LiHfPdAl intermetallic (No. 216) | PET-MAD-S 1.6+D3(BJ) (machine-learned potential) | shear modulus (Hill average) 64.08 GPa | Young's modulus (Hill average) 164.1 GPa | elastic constant C11 174.7 GPa | elastic constant C12 99.86 GPa | elastic constant C44 91.90 GPa | Poisson's ratio (Hill average) 0.281